First-principles data

compound  system  functional  remark  harmonic wavenumber [cm^-1]
amorphous SiO2 with 4.1 OH per nm²  band of the Si-O stretch of O bonded to Hf and Si (mixed with the Si-O stretch of OH bonded to Si; the lower in wavenumber of 2 such; one mode per cell) at the reacting site before the step (O)2Hf(NEtMe)2* + H2O → (O)2Hf(NEtMe)(OH)* + HNEtMe (earlier: Hf(NEtMe)4 binds at O-H and loses NEtMe as HNEtMe, then the grafted group loses NEtMe as HNEtMe to another O-H), 1.5 nm² cell  GGA-PBEsol  such values missed their lab check in r2SCAN+rVV10; one small patch, and a learned potential made the glass  981
amorphous HfO2 with 6.7 OH/nm²  gain peak (mostly the O-H stretch of weakly hydrogen-bonded OH bonded to two Hf) in the infrared difference spectrum (after less before, reacting groups only, field normal to the surface, 20 cm-1 line width) of the step O-H* + O-HfCl3* → (O)2HfCl2* + HCl (earlier: HfCl4 binds at O-H and loses Cl as HCl), supercell cross-section 1.2 nm²  r²SCAN+rVV10  such values missed their lab check in r2SCAN+rVV10; one small patch, and a learned potential made the glass; the product may have lower forms  3638